{"compound": "asymmetric 52.2° grain boundary (5 -11 3)/(-5 -9 7) (Σ31) in CsCl-type RhAl", "method": "LAK + Landauer transport", "remark": "the same calculation in r2SCAN missed its lab check on pure metals' clean boundaries; may depend on the cell's size; a form of nearly equal energy has another resistance; may not be converged", "AR [fΩ m²]": 5.24, "mean electron reflectance with the (5 1̄1 3) grain as the incident side [%]": 68.9, "mean electron reflectance with the (5̄ 9̄ 7) grain as the incident side [%]": 68.0, "G/A (Landauer) [×10¹⁵ S/m²]": 0.1306}